First-principles data

BHN(C(CH3)(NCH(CH3)2))(CH(CH3)2)* → BN(C(CH3)(NCH(CH3)2))(CH(CH3)2)* + H* on Co(0001) by rev-vdW-DF2 -> B–H distance in the transition state, breaking bond 1.94 angstrom, imaginary frequency of the transition state (magnitude, rigid slab) 632 cm-1, total net Bader charge of the adsorbed species in the TS geometry -0.52 e, ΔZPE‡ (forward) -0.11 eV
amorphous In-Ga-Zn oxide (In:Ga:Zn = 2:2:1), O atom (bonded to 1 In, 1 Ga and 1 Zn at 1.82 to 2.08 Å), defect-free, quenched sample 5 by LAK on r²SCAN geometries (remark: such values missed their lab check; a learned potential made the glass) -> nuclear quadrupole coupling constant C_Q of ¹⁷O 4.60 MHz
gas-phase reaction PH2(iPr) → PH3 + propene by ωB97M-V//PBE0-D3(BJ) (remark: not checked against measurements) -> ΔH‡ (298 K), one step 293.2 kJ mol⁻¹, single-step barrier height in Gibbs free energy at 298 K and 1 bar 292 kJ mol⁻¹, single-step barrier height in Gibbs free energy at 500 K and 1 bar 292 kJ mol⁻¹, single-step barrier height in Gibbs free energy at 700 K and 1 bar 291 kJ mol⁻¹
gaseous TiHCl3⁺, doublet, rearranged, cation of: trichlorohydridotitanium by ωB97X-D3(BJ) -> r(Ti-H) 2.969 angstrom, smallest Ti–Cl separation 2.143 angstrom